Computed values

Task: estimate the r2SCAN ΔSCF on r2SCAN+rVV10 geometries result for a surface O atom (bonded to Zn, and to Si of the adsorbate; accepting an H bond from O; 0.7 Å above the adsorbate-free surface's top heavy atom) beside reacted SiCl4 (split into Cl3Si (on O) and Cl (on Zn)) on hydroxyl-terminated wurtzite ZnO(0001) with bridging OH at a surface density of 5.6 nm⁻² (surface concentration Γ = 0.92 nm⁻²) (remark: its lab check passed, but had no case like this; the slab has an unscreened polarization field; the slab's own field lowers the top's lines by roughly 0.2 eV against the substrate's; other products may be lower).
Answer: O 1s XPS binding energy referred to the vacuum level of the surface before adsorption and calibrated to a single measured peak 534.31 eV, O 1s CLS relative to the substrate component 1.03 eV and initial-state part of BE(O 1s) − BE(substrate O 1s) 0.10 eV

Q: What does PBEsol ΔSCF on r2SCAN+rVV10 geometries give for an O atom (bonded to H and S; donating an H bond to O) of intact adsorbed MeSO3H on Mo(110) with half a monolayer of O adsorbed at three-fold hollows in a (2×1) pattern (surface concentration Γ = 0.89 nm⁻²) (remark: its lab check passed, but had no case like this; at best metastable, as a reacted form is lower)?
A: The O 1s XPS peak position on a Fermi-referenced binding-energy scale calibrated with one measured line is 533.15 eV.